{"formula": "body-centered tetragonal NbO2", "sg": "I41/a, tetragonal", "case": "substitutional phosphorus impurity at the oxygen site, occupying 16f with 3 Nb neighbours at an average 2.04 Å", "xc": "r²SCAN", "nearest-neighbor P-Nb distance (charge state +1) [Å]": 2.30, "distance of the P atom from the lattice site, charge +1 [Å]": 0.73, "nearest-neighbor P-Nb distance (charge state 0) [Å]": 2.35, "distance of the P atom from the lattice site, charge 0 [Å]": 0.91, "nearest-neighbor P-Nb distance (charge state -1) [Å]": 2.24, "distance of the P atom from the lattice site, charge -1 [Å]": 0.11}